Computed values

BaBi2Nb2O9 (I4/mmm), electrons
functional: HSE06 + SOC
Seebeck coefficient at 600 K and a carrier concentration of 1e+18 cm⁻³: -626 μV/K
Seebeck coefficient at 600 K and a carrier concentration of 1e+19 cm⁻³: -428 μV/K
Seebeck coefficient at 600 K and a carrier concentration of 1e+20 cm⁻³: -241 μV/K
Seebeck coefficient at 600 K and a carrier concentration of 1e+21 cm⁻³: -82 μV/K

CdPd3O4 (Pm-3n), holes
functional: HSE06 + SOC
Seebeck coefficient at 600 K and a carrier concentration of 1e+18 cm⁻³: -58 μV/K
Seebeck coefficient at 600 K and a carrier concentration of 1e+19 cm⁻³: 283 μV/K
Seebeck coefficient at 600 K and a carrier concentration of 1e+20 cm⁻³: 328 μV/K
Seebeck coefficient at 600 K and a carrier concentration of 1e+21 cm⁻³: 173 μV/K

Ba2Sr2Bi2S (I4/mmm), n-type conduction
functional: HSE06 + SOC
Seebeck coefficient at 600 K and a carrier concentration of 1e+18 cm⁻³: -433 μV/K
Seebeck coefficient at 600 K and a carrier concentration of 1e+19 cm⁻³: -249 μV/K
Seebeck coefficient at 600 K and a carrier concentration of 1e+20 cm⁻³: -106 μV/K

BaCaMgBi2 (Cmc2_1), n-type conduction
functional: r2SCAN + SOC
remark: The undoped crystal's own electrons and holes change the coefficient by 10 μV/K or more up to 10¹⁸ per cm³ at 300 K, up to 10¹⁹ at 600 K and up to 10²⁰ at 900 K, and the second set's often at heavier doping and lower temperature too. Those values hang on the gap, and on giving electrons and holes the same relaxation time. r2SCAN usually makes a gap too narrow. HSE06 gives these bands a gap of 0.11 eV
Seebeck coefficient at 600 K and a carrier concentration of 1e+18 cm⁻³: -17 μV/K

LuBiO4 (P2/c), holes
functional: HSE06 + SOC
Seebeck coefficient at 600 K and a carrier concentration of 1e+18 cm⁻³: 795 μV/K
Seebeck coefficient at 600 K and a carrier concentration of 1e+19 cm⁻³: 597 μV/K
Seebeck coefficient at 600 K and a carrier concentration of 1e+20 cm⁻³: 400 μV/K
Seebeck coefficient at 600 K and a carrier concentration of 1e+21 cm⁻³: 216 μV/K

NaZnAs (P4/nmm), valence-band holes
functional: HSE06 + SOC
Seebeck coefficient at 600 K and a carrier concentration of 1e+18 cm⁻³: 621 μV/K
Seebeck coefficient at 600 K and a carrier concentration of 1e+19 cm⁻³: 425 μV/K
Seebeck coefficient at 600 K and a carrier concentration of 1e+20 cm⁻³: 246 μV/K
Seebeck coefficient at 600 K and a carrier concentration of 1e+21 cm⁻³: 98 μV/K

MgSiO3 (Pbca), n-type conduction
functional: DFT-HSE06
Seebeck coefficient at 600 K and a carrier concentration of 1e+18 cm⁻³: -476 μV/K
Seebeck coefficient at 600 K and a carrier concentration of 1e+19 cm⁻³: -282 μV/K
Seebeck coefficient at 600 K and a carrier concentration of 1e+20 cm⁻³: -112 μV/K

SrCdGe (Pnma), valence-band holes
functional: HSE06 + SOC
Seebeck coefficient at 600 K and a carrier concentration of 1e+20 cm⁻³: -6 μV/K

tetradymite (Bi2Te2S), valence-band holes
functional: HSE06 + SOC
Seebeck coefficient at 600 K and a carrier concentration of 1e+18 cm⁻³: -19 μV/K

Ba2Y3Si2O8F5 (Pba2), n-type conduction
functional: HSE06 + SOC
Seebeck coefficient at 600 K and a carrier concentration of 1e+21 cm⁻³: -11 μV/K

PrPt2 (Fd-3m), n-type conduction
functional: DFT-HSE06
Seebeck coefficient at 600 K and a carrier concentration of 1e+18 cm⁻³: 16 μV/K
Seebeck coefficient at 600 K and a carrier concentration of 1e+19 cm⁻³: 16 μV/K
Seebeck coefficient at 600 K and a carrier concentration of 1e+20 cm⁻³: 15 μV/K
Seebeck coefficient at 600 K and a carrier concentration of 1e+21 cm⁻³: 10 μV/K

CaB4O6F2 (P-1), n-type conduction
functional: HSE06 + SOC
Seebeck coefficient at 600 K and a carrier concentration of 1e+21 cm⁻³: -41 μV/K

Bi7Ta3O18 (C2/m), n-type conduction
functional: DFT-HSE06
Seebeck coefficient at 600 K and a carrier concentration of 1e+18 cm⁻³: -626 μV/K
Seebeck coefficient at 600 K and a carrier concentration of 1e+19 cm⁻³: -429 μV/K
Seebeck coefficient at 600 K and a carrier concentration of 1e+20 cm⁻³: -240 μV/K
Seebeck coefficient at 600 K and a carrier concentration of 1e+21 cm⁻³: -87 μV/K

LaSb5O12 (R-3m), holes
functional: HSE06 + SOC
Seebeck coefficient at 600 K and a carrier concentration of 1e+18 cm⁻³: 777 μV/K
Seebeck coefficient at 600 K and a carrier concentration of 1e+19 cm⁻³: 578 μV/K
Seebeck coefficient at 600 K and a carrier concentration of 1e+20 cm⁻³: 381 μV/K
Seebeck coefficient at 600 K and a carrier concentration of 1e+21 cm⁻³: 188 μV/K

CaZnGe (P6_3/mmc), valence-band holes
functional: r2SCAN + SOC
remark: The undoped crystal's own electrons and holes change the coefficient by 10 μV/K or more up to 10²⁰ per cm³ at 300 K, up to 10²⁰ at 600 K and up to 10²⁰ at 900 K, and the second set's often at heavier doping and lower temperature too. Those values, of which some even have their sign reversed, hang on the overlap, and on giving electrons and holes the same relaxation time. r2SCAN can close a real gap. HSE06 gives these bands no gap
Seebeck coefficient at 600 K and a carrier concentration of 1e+20 cm⁻³: -6 μV/K

BiIn3S6 (P21/m), electrons
functional: HSE06 + SOC
Seebeck coefficient at 600 K and a carrier concentration of 1e+21 cm⁻³: -48 μV/K

Ba2Sc2O5 (P4/mmm), valence-band holes
functional: HSE06 + SOC
Seebeck coefficient at 600 K and a carrier concentration of 1e+18 cm⁻³: 698 μV/K
Seebeck coefficient at 600 K and a carrier concentration of 1e+19 cm⁻³: 500 μV/K
Seebeck coefficient at 600 K and a carrier concentration of 1e+20 cm⁻³: 305 μV/K
Seebeck coefficient at 600 K and a carrier concentration of 1e+21 cm⁻³: 141 μV/K

14H-SiC, valence-band holes
functional: r2SCAN + SOC
Seebeck coefficient at 600 K and a carrier concentration of 1e+18 cm⁻³: 695 μV/K
Seebeck coefficient at 600 K and a carrier concentration of 1e+19 cm⁻³: 497 μV/K
Seebeck coefficient at 600 K and a carrier concentration of 1e+20 cm⁻³: 301 μV/K
Seebeck coefficient at 600 K and a carrier concentration of 1e+21 cm⁻³: 130 μV/K

ZnS (P3m1), valence-band holes
functional: r2SCAN + SOC
Seebeck coefficient at 600 K and a carrier concentration of 1e+18 cm⁻³: 674 μV/K
Seebeck coefficient at 600 K and a carrier concentration of 1e+19 cm⁻³: 476 μV/K
Seebeck coefficient at 600 K and a carrier concentration of 1e+20 cm⁻³: 283 μV/K
Seebeck coefficient at 600 K and a carrier concentration of 1e+21 cm⁻³: 116 μV/K

C3H3KO3 (P2_1/c), n-type conduction
functional: r2SCAN + SOC
Seebeck coefficient at 600 K and a carrier concentration of 1e+18 cm⁻³: -719 μV/K
Seebeck coefficient at 600 K and a carrier concentration of 1e+19 cm⁻³: -520 μV/K
Seebeck coefficient at 600 K and a carrier concentration of 1e+20 cm⁻³: -322 μV/K
Seebeck coefficient at 600 K and a carrier concentration of 1e+21 cm⁻³: -135 μV/K

ordered HgTe0.8S0.2 (R3m), n-type conduction
functional: r2SCAN + SOC
remark: The undoped crystal's own electrons and holes change the coefficient by 10 μV/K or more up to 10¹⁹ per cm³ at 300 K, up to 10²⁰ at 600 K and up to 10²⁰ at 900 K, and the second set's often at heavier doping and lower temperature too. Those values hang on the gap, and on giving electrons and holes the same relaxation time. r2SCAN usually makes a gap too narrow
Seebeck coefficient at 600 K and a carrier concentration of 1e+18 cm⁻³: -9 μV/K

YCuSeS (P3m1), valence-band holes
functional: HSE06 + SOC
Seebeck coefficient at 600 K and a carrier concentration of 1e+18 cm⁻³: 606 μV/K
Seebeck coefficient at 600 K and a carrier concentration of 1e+19 cm⁻³: 409 μV/K
Seebeck coefficient at 600 K and a carrier concentration of 1e+20 cm⁻³: 222 μV/K
Seebeck coefficient at 600 K and a carrier concentration of 1e+21 cm⁻³: 93 μV/K

Ba3AlSb3 (Cmce), n-type conduction
functional: HSE06 + SOC
Seebeck coefficient at 600 K and a carrier concentration of 1e+21 cm⁻³: -60 μV/K

Ti3AlC2 (P63/mmc), electrons
functional: HSE06 + SOC
Seebeck coefficient at 600 K and a carrier concentration of 1e+21 cm⁻³: 5 μV/K